DFT results

rev-vdW-DF2 predicts that an ordered monolayer of the amine C18H39N (R-NH2 → RNH2*, R = octadecyl) on bare CoSi2(111), ending in a Si-Co-Si trilayer (coverage 3.28 molecules nm⁻², 2 per surface cell) (remark: this kind of calculation missed its lab check; such tilts were far too large) has an average angle between the molecular tails and the surface normal of 54.5 °. rev-vdW-DF2 gives an ordered monolayer of the phosphonic acid C12H11O3P (R-PO(OH)2 → RPO3H* + ½ H2, R = biphenyl-4-yl) on bare Ir(111) surface (coverage 3.93 molecules nm⁻², 2 per surface cell) (remark: this kind of calculation missed its lab check; such tilts were far too large) an average angle between the molecular tails and the surface normal of 34 °. rev-vdW-DF2 gives an ordered monolayer of the alcohol C4H10O (R-OH → RO* + H*, R = butyl, H* on a surface anion) on clean (100) facet of MgO (coverage 3.25 molecules nm⁻², 2 per surface cell) (remark: this kind of calculation missed its lab check; such tilts were far too large; protons moved, so the layer isn't quite the equation's product) an average angle between the molecular tails and the surface normal of 75 °. rev-vdW-DF2 predicts that an ordered monolayer of the thiol C11H22S (R-SH → RS* + H*, R = undec-10-enyl, H* on a surface anion) on clean (10-10) facet of AlN (coverage 2.59 molecules nm⁻², 2 per surface cell) (remark: this kind of calculation missed its lab check; such tilts were far too large) has an average angle between the molecular tails and the surface normal of 62.5 °. rev-vdW-DF2 gives an ordered monolayer of the phosphonic acid C7H9O3P (R-PO(OH)2 → RPO3H* + H*, R = benzyl, H* on a surface anion) on TiO<sub>2</sub>(101) (anatase, clean surface) (coverage 5.17 molecules nm⁻², 2 per surface cell) (remark: this kind of calculation missed its lab check; such tilts were far too large; protons moved, so the layer isn't quite the equation's product) an average angle between the molecular tails and the surface normal of 20.5 °. rev-vdW-DF2 predicts that an ordered monolayer of the thiol C11H25NS (R-SH → RS* + H*, R = 11-aminoundecyl, H* on a surface anion) on uncovered (10-10) surface of hexagonal wurtzite-type ZnO (coverage 4.47 molecules nm⁻², 3 per surface cell) (remark: this kind of calculation missed its lab check; such tilts were far too large) has an average angle between the molecular tails and the surface normal of 39.7 °. rev-vdW-DF2 gives an ordered monolayer of the carboxylic acid C7H5F9O2 (R-COOH → RCOO* + H*, R = 1H,1H,2H,2H-perfluorohexyl, H* on a surface anion) on pristine α-Al<sub>2</sub>O<sub>3</sub>(0001) (coverage 3.41 molecules nm⁻², 2 per surface cell) (remark: this kind of calculation missed its lab check; such tilts were far too large) an average angle between the molecular tails and the surface normal of 43 °. rev-vdW-DF2 predicts that an ordered monolayer of the phosphonic acid C6H6F9O3P (R-PO(OH)2 → RPO3H* + ½ H2, R = 1H,1H,2H,2H-perfluorohexyl) on bare Co(0001) surface (coverage 3.81 molecules nm⁻², 2 per surface cell) (remark: this kind of calculation missed its lab check; such tilts were far too large) has an average angle between the molecular tails and the surface normal of 31.5 °. rev-vdW-DF2 predicts that an ordered monolayer of the silanetriol C18H40O3Si (O-H* + R-Si(OH)3 → O-Si(OH)2R* + H2O, R = octadecyl) on hydroxylated monoclinic ZrO<sub>2</sub>(-111) surface carrying 4.5 bridging OH per nm² (coverage 4.51 molecules nm⁻², 2 per surface cell) (remark: this kind of calculation missed its lab check; such tilts were far too large; the silanes aren't cross-linked; includes a rearrangement of the surface) has an average angle between the molecular tails and the surface normal of 40 °. rev-vdW-DF2 gives an ordered monolayer of the carboxylic acid C19H38O2 (R-COOH → RCOO* + H*, R = octadecyl, H* on a surface anion) on bare RuO2(110) (5.1 molecules per nm², 2 per cell) (remark: this kind of calculation missed its lab check; r2SCAN+rVV10's magnetism here may be an artefact; such tilts were far too large; not every molecule is bonded to the surface; protons moved, so the layer isn't quite the equation's product; without spin, though the layer may be magnetic) an average angle between the molecular tails and the surface normal of 35.5 °. rev-vdW-DF2 predicts that an ordered monolayer of the carboxylic acid C13H10O2 (R-COOH → RCOO* + ½ H2, R = biphenyl-4-yl) on bare Cu(100) surface (coverage 3.94 molecules nm⁻², 2 per surface cell) (remark: this kind of calculation missed its lab check; such tilts were far too large) has an average angle between the molecular tails and the surface normal of 17 °. rev-vdW-DF2 predicts that an ordered monolayer of the sulfonic acid C12H26O3S (R-SO3H → RSO3* + H*, R = dodecyl, H* on a surface anion) on clean rutile GeO<sub>2</sub> (110) surface (coverage 4.2 molecules nm⁻², 3 per surface cell) (remark: this kind of calculation missed its lab check; sensitive to the slab's thickness; such tilts were far too large; not every molecule is bonded to the surface) has an average angle between the molecular tails and the surface normal of 39 °.